EAM (force field) predicts that σ-Ta2Al (space group P42/mnm) (-2.4% biaxial strain in the (001) plane) has a strain energy of 17.69 meV per atom and an average in-plane stress (σ_xx + σ_yy)/2 (tensile > 0) of -6.650 GPa. MACE-MPA-0 (machine-learned potential) predicts that In3GaAl3P7 (space group R3m) (+1% biaxial strain in the (0001) plane) has a strain energy of 2.351 meV per atom and an average in-plane stress (σ_xx + σ_yy)/2 (tensile > 0) of 1.606 GPa. PBEsol predicts that YGe2TaO8 (space group I-4m2) (+4.5% uniaxial strain along [001], other dimensions held) has a strain energy of 30.79 meV per atom and a σ_uniaxial (tensile > 0) of 17.71 GPa. HSE06 gives SrMg2Hg2 (space group I4/mmm) (+0.8% biaxial strain in the (100) plane) (remark: doubtful: the k-mesh, or the interpolation on it, may be too coarse) a strain energy of 0.790 meV per atom and an average in-plane stress (σ_xx + σ_yy)/2 (tensile > 0) of 0.594 GPa. PET-OMat-S (machine-learned potential) predicts that orthorhombic tridymite (SiO2) (space group C2221) (+2% uniaxial strain along [100], other dimensions held) has a strain energy of 1.427 meV per atom and a σ_uniaxial (tensile > 0) of 1.441 GPa. r2SCAN gives Sr2SnO4 (space group P42/ncm) (+2.4% biaxial strain in the (001) plane) a strain energy of 8.959 meV per atom and an average in-plane stress (σ_xx + σ_yy)/2 (tensile > 0) of 4.026 GPa. r2SCAN gives Ga2InPAs2 (space group P3m1) (-1.5% biaxial strain in the (0001) plane) a strain energy of 5.542 meV per atom and an average in-plane stress (σ_xx + σ_yy)/2 (tensile > 0) of -2.481 GPa. PET-OMat-S+D3(BJ) (machine-learned potential) gives Ga2Te5 (space group I4/m) (+1% uniaxial strain along [100]) a strain energy of 0.429 meV per atom and a σ_uniaxial (tensile > 0) of 0.449 GPa. rev-vdW-DF2 gives Ba2BiTaO6 (space group C2/m) (+1% uniaxial strain along [100]) a strain energy of 0.827 meV per atom and a σ_uniaxial (tensile > 0) of 1.653 GPa. r2SCAN+rVV10 predicts that Hf2WS2Se4 (space group P3m1) (+2.4% uniaxial strain along [1-100]) has a strain energy of 5.216 meV per atom and a σ_uniaxial (tensile > 0) of 3.127 GPa. SevenNet-l3i5 (machine-learned potential) gives Ag3GeF7 (space group R3m) (+3% uniaxial strain along [11-20]) a strain energy of 1.003 meV per atom and a σ_uniaxial (tensile > 0) of 0.750 GPa. EAM (force field) gives Cu5Al4 (space group I4/mmm) (-3% uniaxial strain along [100]) a strain energy of 7.080 meV per atom and a σ_uniaxial (tensile > 0) of -6.145 GPa. PET-MAD-S 1.6 (machine-learned potential) gives Ni2Cu2Al3 (space group I4mm) (-1.2% biaxial strain in the (001) plane) a strain energy of 1.536 meV per atom and an average in-plane stress (σ_xx + σ_yy)/2 (tensile > 0) of -1.677 GPa. r2SCAN predicts that Mg6SeS2Te3 (space group P31m) (+1% biaxial strain in the (0001) plane, other dimensions held) has a strain energy of 1.763 meV per atom and an average in-plane stress (σ_xx + σ_yy)/2 (tensile > 0) of 1.001 GPa. r2SCAN+rVV10 gives 3R graphite (C) (+2.4% uniaxial strain along [1-100], other dimensions held) a strain energy of 16.41 meV per atom and a σ_uniaxial (tensile > 0) of 24.88 GPa. MACE-MPA-0 (machine-learned potential) gives InSnBi (space group Pnma) (+1.5% biaxial strain in the (010) plane, other dimensions held) a strain energy of 3.217 meV per atom and an average in-plane stress (σ_xx + σ_yy)/2 (tensile > 0) of 1.099 GPa. SevenNet-0 (machine-learned potential) predicts that wurtzite MnTe (-2% biaxial strain in the (10-10) plane) (remark: not the ground state) has a strain energy of 2.987 meV per atom and an average in-plane stress (σ_xx + σ_yy)/2 (tensile > 0) of -0.762 GPa. PET-OMat-S (machine-learned potential) gives GaB2As3 (space group P63mc) (+1% biaxial strain in the (0001) plane) a strain energy of 2.062 meV per atom and an average in-plane stress (σ_xx + σ_yy)/2 (tensile > 0) of 1.782 GPa. PBEsol predicts that In3GaAs2Sb2 (space group Fmm2) (+1.5% biaxial strain in the (001) plane, other dimensions held) has a strain energy of 3.892 meV per atom and an average in-plane stress (σ_xx + σ_yy)/2 (tensile > 0) of 1.615 GPa. PET-OMat-S (machine-learned potential) predicts that Ba3SrGe2O6 (space group P-3m1) (-1% biaxial strain in the (10-10) plane) has a strain energy of -0.314 meV per atom and an average in-plane stress (σ_xx + σ_yy)/2 (tensile > 0) of -0.293 GPa. SOGGA11 gives Ga7N3As3Sb (space group Imm2) (+1% uniaxial strain along [100]) a strain energy of -0.105 meV per atom and a σ_uniaxial (tensile > 0) of 0.864 GPa. WC predicts that In2SnS (space group I-42d) (+1.5% biaxial strain in the (001) plane) has a strain energy of 1.978 meV per atom and an average in-plane stress (σ_xx + σ_yy)/2 (tensile > 0) of 0.661 GPa. r2SCAN gives Zn2HgTe3 (space group P1) (+1.2% uniaxial strain along [001]) a strain energy of 0.727 meV per atom and a σ_uniaxial (tensile > 0) of 0.674 GPa. PET-OMAD-S+D3(BJ) (machine-learned potential) predicts that Ga7AlAs2Sb6 (space group Pm) (+1.6% biaxial strain in the (001) plane) has a strain energy of 3.133 meV per atom and an average in-plane stress (σ_xx + σ_yy)/2 (tensile > 0) of 1.177 GPa. PET-OMat-S (machine-learned potential) predicts that Al2B4As3PSb2 (space group Cm) (-1.5% uniaxial strain along [010]) has a strain energy of 2.158 meV per atom and a σ_uniaxial (tensile > 0) of -2.458 GPa. PBEsol gives K2Li2SrP2 (space group R-3m) (-3% biaxial strain in the (0001) plane) a strain energy of 10.19 meV per atom and an average in-plane stress (σ_xx + σ_yy)/2 (tensile > 0) of -1.804 GPa. PET-OMat-S+D3(BJ) (machine-learned potential) gives Cs2TlAlCl6 (space group Fm-3m) (+0.75% biaxial strain in the (111) plane) a strain energy of 0.281 meV per atom and an average in-plane stress (σ_xx + σ_yy)/2 (tensile > 0) of 0.192 GPa. LDA gives ZnAl2SnN4 (space group Pm) (+2% biaxial strain in the (001) plane, other dimensions held) a strain energy of 12.19 meV per atom and an average in-plane stress (σ_xx + σ_yy)/2 (tensile > 0) of 8.000 GPa. MACE-MPA-0 (machine-learned potential) predicts that W3CrO12 (space group Cm) (+3% biaxial strain in the (001) plane, other dimensions held) has a strain energy of 19.88 meV per atom and an average in-plane stress (σ_xx + σ_yy)/2 (tensile > 0) of 6.338 GPa. EAM (force field) gives Ti5Pb (space group Cmmm) (+1% biaxial strain in the (001) plane, other dimensions held) (remark: doubtful: it relaxed to a cell whose proportions differ from the given one's by over 8%) a strain energy of 2.706 meV per atom and an average in-plane stress (σ_xx + σ_yy)/2 (tensile > 0) of 2.051 GPa. EAM (force field) predicts that AgPtCu2 (space group P2/c) (+1% biaxial strain in the (001) plane) has a strain energy of 1.877 meV per atom and an average in-plane stress (σ_xx + σ_yy)/2 (tensile > 0) of 2.146 GPa. Stillinger-Weber (force field) predicts that Cd3Hg2ZnTe6 (space group Cm) (+3% biaxial strain in the (001) plane, other dimensions held) has a strain energy of 18.21 meV per atom and an average in-plane stress (σ_xx + σ_yy)/2 (tensile > 0) of 2.818 GPa.